When trigonal CaMg2PBi(11-20) surface [P3m1] (6.7 Å film) is calculated with HSE06, the surface energy is 0.69 J/m².
We ran HSE06 on cubic TlAt(001) surface [Fm-3m] (10.5 Å film) and found that its electron affinity is 2.96 eV.
We ran rev-vdW-DF2 on monoclinic PdLa2Ge2(010) surface [C2/m] (8.8 Å film) and found that its work function is 3.26 eV.
We ran r2SCAN on orthorhombic La3YSb3Bi [Immm] and found that its energy of mixing from La4Sb3Bi and Y4Sb3Bi in the I4/mmm structure is 18.60 meV/atom.
We ran r2SCAN on trigonal Ni2PdCo3(11-20) surface [P3m1] (3.8 Å film) and found that its mean distance to the nearest neighbour is 2.340 Å, its distance between the film's outermost nuclei is 2.857 Å and its shortest distance between two atoms is 2.180 Å.
When a (010) film of SrRuSi2 (about 8 Å thick (on the ordered crystal's own axes), with Co for the outermost Ru) is calculated with PBEsol, the work function is 3.33 eV.
When the (110) surface of Sc5SnBi4 [I4/m] (19.8 Å film) is calculated with PBEsol, the surface energy is 0.87 J/m².
When monoclinic CuCsAs(010) surface [C2/m] (4.1 Å film) is calculated with N12, the ionization potential is 2.63 eV.
We ran MS-PBEl on substitutional antimony on the germanium site (SbGe) in rhombohedral Ga3Co4Ge [R3] (1 in 4) and found that its density of states within about 0.4 eV of the Fermi level is 0.494 states/eV per atom, its spin polarisation near the Fermi level is -35.48 %, its net spin moment of the cell is 11.88 μB and its largest spin moment on one atom is 1.075 μB.
We ran r2SCAN+rVV10 on a neutral fluorine-site vacancy (VF) in cubic GaYF6 [Fm-3m] (32-atom cell, from the pure elements) and found that its defect formation energy is 6.30 eV.
When a neutral La vacancy in La2Ir2Pt2P3 [I-4m2] (36-atom cell) is calculated with HSE06, the density of states within about 0.4 eV of the Fermi level is 0.210 states/eV per atom.
When cubic AlNiP [F-43m] is calculated with HSE06 (remark: doubtful: it includes the strain energy of another functional's geometry), the energy of formation is -0.62 eV per atom.
When Tl substituting for In (site 1 of 2) in BaIn2O4 [P21/m] (1 in 8) is calculated with MACE-MPA-0 (machine-learned potential), the substitution energy is 2.18 eV.
We ran r2SCAN+D3(BJ)-ATM on Sr substituting for Ca in K2NiF4-type Ca2SiO4 [I4/mmm] (1 in 10) and found that its calculated widest gap near the Fermi level is 4.885 eV and its calculated gap between filled and empty levels is 4.885 eV.
When BaV2CoO8 [P-3] is calculated with r2SCAN, the energy of formation is -2.28 eV per atom.
When substitutional cobalt on the ruthenium site (CoRu) (14-fold site) in orthorhombic Al4AuRu3 [Pmmm] (1 in 12) is calculated with r2SCAN+rVV10, the substitution energy is 0.92 eV.
We ran r2SCAN+rVV10 on tetragonal NiPtCo4Fe4 [P4mm] and found that its density of states within about 0.4 eV of the Fermi level is 0.467 states/eV per atom, its spin polarisation near the Fermi level is -45.31 % and its largest spin moment on one atom is 3.096 μB.
We ran SevenNet-0 (machine-learned potential) on hexagonal InTi2(11-20) surface [P6_3/mmc] (7.0 Å film) and found that its surface energy is 1.42 J/m².
We ran LDA on a neutral vanadium-site vacancy (v_V) in rhombohedral MoVF6 [R-3] (32-atom cell) and found that its net spin moment of the cell is 8.917 μB and its largest spin moment on one atom is 2.295 μB.
We ran BLYP on substitutional iodine on the sulfur site (IS) in orthorhombic InS [Pnnm] (1 in 16) (remark: doubtful: it includes the strain energy of another functional's geometry) and found that its substitution energy is 1.26 eV.
We ran r2SCAN on neutral antisite iridium on the lanthanum sublattice (IrLa) in tetragonal Ga2Ir2La [P4/nmm] (30-atom cell, from the pure elements) and found that its defect formation energy is 5.57 eV.
When a (0001) film of CoNi2 (about 12 Å thick ({111} on the underlying cubic axes), with Cu for the outermost Ni) is calculated with PBEsol, the work function is 5.06 eV.
We ran SevenNet-l3i5 (machine-learned potential) on tetragonal PtV2Si2 [P4/mbm] and found that its lowest optical phonon at the zone centre (negative if imaginary) is 27.31 cm⁻¹.
When triclinic GaAl4N3As2 [P1] is calculated with SCAN, the calculated band gap is 1.48 eV.